r2SCAN gives a neutral vacant S site (VS) (next to 3 Co and 1 Mg) in ordered Mg0.5Zn0.5Co2S4 (F-43m) (28-atom supercell, referenced to the pure elements) a defect formation energy of 2.67 eV.